Q: What does SCAN give for PdPtGe (P63mc)?
A: The near-Fermi-level density of states (DOS, window half-width ≈ 0.2 eV) is 0.330 states/eV per atom.

Q: What does r2SCAN give for Zr2IrRh3 (R-3m)?
A: The near-Fermi-level density of states (DOS, window half-width ≈ 0.2 eV) is 0.980 states/eV per atom.

Q: What does vdW-DF3-opt1 give for CuMo (Pmma, orthorhombic)?
A: The near-Fermi-level density of states (DOS, window half-width ≈ 0.2 eV) is 0.730 states/eV per atom and the ⟨v_F⟩ is 3.829 10⁵ m/s.

Q: What does r²SCAN+D3(BJ) give for LuYSi₂ (Amm2, orthorhombic)?
A: The near-Fermi-level density of states (DOS, window half-width ≈ 0.2 eV) is 0.447 states/eV per atom and the ⟨v_F⟩ is 5.088 10⁵ m/s.